Simulation summary

H|Si1Ge1|H with 15×10¹² holes per cm² by r2SCAN => Vg -1.38 V, capacitance-equivalent SiO₂ thickness 1.78 nm
CH3|Si1Ge1|H at −1.5% strain with 16×10¹² electrons per cm² by r2SCAN => Vg 3.41 V, capacitance-equivalent SiO₂ thickness 1.60 nm